RPBE run on Al3Sc (Pm-3m), manganese substitutional on aluminum (MnAl) (remark: not checked against measurements) finished: defect formation energy relative to the lowest-energy Mn site at the Al-rich limit where a native defect becomes spontaneous = 0.98 eV, defect formation energy relative to the lowest-energy Mn site at the Sc-rich limit where a native defect becomes spontaneous = 0.00 eV, E_f − E_f,min for Mn sites at mid-range chemical potentials = 0.00 eV
DFT-r2SCAN run on RuAl (Pm-3m), manganese substitutional on aluminum (MnAl) (remark: not checked against measurements) finished: defect formation energy relative to the lowest-energy Mn site at the Ru-rich limit where a native defect becomes spontaneous = 0.00 eV, defect formation energy relative to the lowest-energy Mn site at the Al-rich limit where a native defect becomes spontaneous = 0.82 eV, E_f − E_f,min for Mn sites at mid-range chemical potentials = 0.00 eV
RPBE run on NiAl (Pm-3m), Mn on Al's site (remark: not checked against measurements) finished: defect formation energy relative to the lowest-energy Mn site at the Ni-rich limit where a native defect becomes spontaneous = 0.00 eV, defect formation energy relative to the lowest-energy Mn site at the Al-rich limit where a native defect becomes spontaneous = 0.59 eV, E_f − E_f,min for Mn sites at mid-range chemical potentials = 0.00 eV
DFT-r2SCAN run on CoSi2 (Fm-3m), interstitial manganese (Mn_i) (remark: not checked against measurements) finished: defect formation energy relative to the lowest-energy Mn site at the Co-rich limit where a native defect becomes spontaneous = 0.00 eV, defect formation energy relative to the lowest-energy Mn site at the Si-rich limit where a native defect becomes spontaneous = 0.00 eV, E_f − E_f,min for Mn sites at mid-range chemical potentials = 0.00 eV
DFT-PBEsol run on CoSi (P213), Mn on Co's site (remark: not checked against measurements; it's magnetic in only some functionals) finished: defect formation energy relative to the lowest-energy Mn site at the Co-rich limit where a native defect becomes spontaneous = 1.02 eV, defect formation energy relative to the lowest-energy Mn site at the Si-rich limit where a native defect becomes spontaneous = 0.00 eV, E_f − E_f,min for Mn sites at mid-range chemical potentials = 0.00 eV
RPBE run on MoSi2 (I4/mmm), manganese substitutional on silicon (MnSi) (remark: not checked against measurements) finished: defect formation energy relative to the lowest-energy Mn site at the Mo-rich limit where a native defect becomes spontaneous = 0.00 eV, defect formation energy relative to the lowest-energy Mn site at the Si-rich limit where a native defect becomes spontaneous = 5.22 eV, E_f − E_f,min for Mn sites at mid-range chemical potentials = 1.21 eV
DFT-PBEsol run on CuAl2 (I4/mcm), manganese substitutional on copper (MnCu) (remark: not checked against measurements; it's magnetic in only some functionals) finished: defect formation energy relative to the lowest-energy Mn site at the Cu-rich limit where a native defect becomes spontaneous = 0.15 eV, defect formation energy relative to the lowest-energy Mn site at the Al-rich limit where a native defect becomes spontaneous = 0.00 eV, E_f − E_f,min for Mn sites at mid-range chemical potentials = 0.00 eV